[r2SCAN] Al3Be3CaCu4Y [C2, #5]: net magnetization = 0.00 μB/atom
[r2SCAN+rVV10] InSbO2F4 [P21/c]: volume per atom = 12.7 Å3/atom
[r2SCAN+rVV10] Ta4Se9 [P3m1]: mass density = 7.21 g/cm3, cohesion energy = 5.20 eV atom⁻¹, N(EF) = 0.573 per eV per atom
[r2SCAN] Mg2Sc2Zr6C3N7 [Pmmm], dilute Cu solute: solution energy of Cu = 3.38 eV, Cu solution enthalpy at saturation = 3.52 eV, volume change per Cu solute atom = 1.2 Å3, enthalpy of solution at saturation relative to that from the pure element = 0.14 eV
[r2SCAN+U+rVV10] Cu3O4Tl [P4/mmm, #123]: maximum magnetic moment on an individual atom = 0.62 μ_B, magnetic polarization J = 0.00 T, modulus of the electron spin polarization P(EF) = 0.00 %, lowest energy among non-FM spin configurations, referenced to FM = -189 meV per magnetic atom
[r2SCAN] BaMnO2 [P3121, #152], (11-22)-oriented surface: surface energy γ = 0.93 J m-2
[r2SCAN] O3PoSr [R-3, #148]: formation energy from the elements = -1.97 eV atom⁻¹
[r2SCAN] C6Ti5V4 [C2/m, #12]: formation energy from the elements = -0.78 eV atom⁻¹